According to PBEsol, a neutral Ta vacancy in TaNbN2 (P-3m1) (32-atom cell) has a density of states N(E) averaged over approximately E<sub>F</sub> ± 0.4 eV of 0.248 states/eV per atom.
According to LAK, 312 MAX phase Ti<sub>3</sub>C<sub>2</sub>Ge has a density of states N(E) averaged over approximately E<sub>F</sub> ± 0.4 eV of 0.311 states/eV per atom.
According to LAK, a neutral missing platinum atom (v<sub>Pt</sub>) (site 3 of 3) in ordered PtGe<sub>0.25</sub>Si<sub>0.75</sub> (Pmn2<sub>1</sub>, #31) (32-atom cell) has a density of states N(E) averaged over approximately E<sub>F</sub> ± 0.4 eV of 0.238 states/eV per atom.
At the PBEsol level, zinc on the aluminum site (Zn<sub>Al</sub>) in Al<sub>2</sub>Ni (P-3m1, #164) (1 in 18) shows a density of states N(E) averaged over approximately E<sub>F</sub> ± 0.4 eV of 0.441 states/eV per atom.
According to r2SCAN, CoNiB (Ima2) has a density of states N(E) averaged over approximately E<sub>F</sub> ± 0.4 eV of 0.747 states/eV per atom, a spin polarization around the Fermi energy of -53.96 % and a largest on-site spin moment of 1.326 μB.
At the WC level, Sb substituting for Se in a sheet of PtSe2 (12.5% Sb) shows a density of states N(E) averaged over approximately E<sub>F</sub> ± 0.4 eV of 0.392 states/eV per atom.
At the PBEsol level, zirconium on the titanium site (Zr<sub>Ti</sub>) (site 4 of 4) in Ti<sub>7</sub>CN<sub>6</sub> (R-3m, #166) (4.76% Zr) shows a density of states N(E) averaged over approximately E<sub>F</sub> ± 0.4 eV of 0.377 states/eV per atom.
According to LDA, NiLaSi (I4<sub>1</sub>md, #109) has a density of states N(E) averaged over approximately E<sub>F</sub> ± 0.4 eV of 0.776 states/eV per atom.